Calculated properties

The (10-10) surface of wurtzite GaP (P63mc) (6.6 Å film) was studied in PET-OMat-S (machine-learned potential), where its surface energy per unit area equals 0.6 J/m². In experiments on GaP (F-43m), the surface energy is 1.5 J/m² (single crystal, (110) face, indentation bend fracture).

The (0 0 1) face of scheelite-type barium tungstate (d_slab = 9.7 Å) was studied in rSCAN (remark: doubtful: it includes the strain energy of another functional's geometry), where its surface energy per unit area equals 0.4 J/m².

Within GGA-PBE, Sc at the Zr position in HfZrTiN3 (P3m1, no. 156) (site fraction 1/4) is found to have a lattice parameter a of 3.166 Å, a cell length c of 7.681 Å, a doped-site bond distance d_avg, averaged over the 6 nearest neighbours of 2.262 Å and a relative variation of the volume per atom of -0.566 %.

A neutral Te-site vacancy in a sheet of indium monotelluride (36-site supercell, μ_Te at the Te-rich limit) was studied in AM05 (remark: doubtful: it includes the strain energy of another functional's geometry), where its formation energy E_f equals 2.0 eV.

Within GGA-PBE, the (11-20) face of ScAl2P3 (P-6m2, no. 187) (d_slab = 7.3 Å) is found to have a surface energy per unit area of 0.9 J/m².

Within PBE+D3, the (10-10) face of 2H-silicon carbide (P63mc, no. 186) (H-capped slab of thickness 10.7 Å) (remark: doubtful: it includes the strain energy of another functional's geometry) is found to have an excess energy per unit surface area vs. the bulk and free H2 molecules of 0.107 J/m².

A neutral C interstitial in VTaNbC3 (P3m1) (24-atom cell, from the pure elements) was studied in LDA (remark: doubtful: it includes the strain energy of another functional's geometry), where its formation energy E_f equals 2.9 eV.

Within PW91, the (11-20) surface of MgZnTe2 (R3m) (8.8 Å film) is found to have a calculated band gap Eg of 2.1 eV.

Within PBEsol+D3(BJ), a neutral O-site vacancy (site 3 of 4) in ordered Ge0.5Si0.5O2 (P21, no. 4) (relative to the pure elements, supercell of 24 atoms) (remark: doubtful: it includes the strain energy of another functional's geometry) is found to have a formation energy E_f of 5.0 eV.

Nb at the Mo position in Ti2MoSi6 (C222, no. 21) (site fraction 1/4) was studied in GGA-PBE, where its energy of substitution equals -0.2 eV.

Ga3Al3P2As4 (P3m1, no. 156) was studied in r2SCAN+D3(BJ) (remark: doubtful: it includes the strain energy of another functional's geometry), where its enthalpy of formation equals -0.5 eV atom⁻¹.

GaAl2PAs2 (Imm2) was studied in GGA-PBE, where its mean atomic volume equals 23 A^3/atom.

The (11-20) surface of TiIn (P-6m2) (9.3 Å film) was studied in r²SCAN (remark: doubtful: it includes the strain energy of another functional's geometry), where its surface energy per unit area equals 1.1 J/m².

The (1 1 0) face of ordered Sc0.5In0.5N (P4/mmm, no. 123) (d_slab = 11.4 Å) was studied in GGA-PBE (remark: doubtful: it includes the strain energy of another functional's geometry), where its surface energy per unit area equals 0.8 J/m².

A freestanding sheet of β-zirconium nitride chloride (layer count 1) was studied in rev-vdW-DF2, where its E_vac − E_VBM equals 6.9 eV.

The (010) surface of CrNb2CN2 (Imm2) (8.6 Å film) was studied in r²SCAN, where its surface energy per unit area equals 1.3 J/m².